DFT results

Q: What does revPBE+D3(BJ) give for Ba3SrSi4N8 (Cm, #8)?
A: The directional harmonic mean hole mass ⟨1/mh*⟩⁻¹ is 0.808 mₑ.